Simulation summary

Compound  Symmetry  Theory  Reflectance (450 nm) [%]  Reflectance (550 nm) [%]  Reflectance (633 nm) [%]  Reflectance (650 nm) [%]
Ba3Zn11  Immm  r²SCAN  56  52  53  54
Mg$_{2}$Zn$_{16}$Ga  R3m, rhombohedral  r²SCAN  81  80  79  78